DFT results

## F-covered monoclinic HfO2(-111), 18.3 F atoms/nm², reaction Hf* + 4 F* + 2 Zn(C2H5)2(g) → Hf vacancy + HfF2(C2H5)2(g) + 2 ZnF(C2H5)(g) at a top Hf atom (originally bonded to 6 F; already out on the surface, 6.3 Å from its lattice site), in a rebuilt form of the surface, 1.31 nm² cell
RPBE//r2SCAN+rVV10 results
remark: r2SCAN+rVV10 missed its lab check on which materials etch; the surface has many rebuilt forms, and lower ones may exist; the surface is metastable, as it has a lower form
net reaction energy per atom removed: 3.17 eV